Calculated properties

Sc4AgAu2Ga (space group R-3m) / r2SCAN / interband ε2 at 3 eV: 8.8 / interband ε2 at 5 eV: 8.0
MnSbO4 (space group I41md) / r2SCAN+U / interband ε2 at 0.5 eV: 7.6 / interband ε2 at 0.75 eV: 7.3 / interband ε2 at 1 eV: 2.9 / interband ε2 at 1.25 eV: 1.2 / interband ε2 at 1.5 eV: 1.0 / interband ε2 at 2 eV: 1.5
NbFe2Pt (space group P4/mmm) / r2SCAN / interband ε2 at 0.5 eV: 35 / interband ε2 at 0.75 eV: 32 / interband ε2 at 1 eV: 29 / interband ε2 at 1.25 eV: 25 / interband ε2 at 1.5 eV: 29 / interband ε2 at 2 eV: 40
SrAuAl2 (space group Cmcm) / r2SCAN / interband ε2 at 0.5 eV: 66 / interband ε2 at 0.75 eV: 53 / interband ε2 at 1 eV: 38 / interband ε2 at 1.25 eV: 26 / interband ε2 at 1.5 eV: 19 / interband ε2 at 2 eV: 13
Ta6ReTc (space group I4/mmm) / r2SCAN / interband ε2 at 3 eV: 21 / interband ε2 at 5 eV: 15
LaNi2In2 (space group C2/m) / r2SCAN / interband ε2 at 3 eV: 12 / interband ε2 at 5 eV: 7.8
CuTi3S6 (space group R-3) / r2SCAN / interband ε2 at 0.5 eV: 3.6 / interband ε2 at 0.75 eV: 5.0 / interband ε2 at 1 eV: 12 / interband ε2 at 1.25 eV: 15 / interband ε2 at 1.5 eV: 14 / interband ε2 at 2 eV: 10
Cs3Bi2 (space group C2/c) / r2SCAN+rVV10 / interband ε2 at 3 eV: 10 / interband ε2 at 5 eV: 4.5
Y2SnGe (space group P21/m) / r2SCAN / interband ε2 at 0.5 eV: 13 / interband ε2 at 0.75 eV: 23 / interband ε2 at 1 eV: 25 / interband ε2 at 1.25 eV: 16 / interband ε2 at 1.5 eV: 13 / interband ε2 at 2 eV: 14
Sc6Pd5Au (space group Cmmm) / r2SCAN / interband ε2 at 3 eV: 4.9 / interband ε2 at 5 eV: 13
Ba6P2Br3Cl (space group C2/m) / r2SCAN+rVV10 / interband ε2 at 3 eV: 2.6 / interband ε2 at 5 eV: 2.9
PtCu5 (space group Cm) / r2SCAN / interband ε2 at 3 eV: 9.5 / interband ε2 at 5 eV: 4.9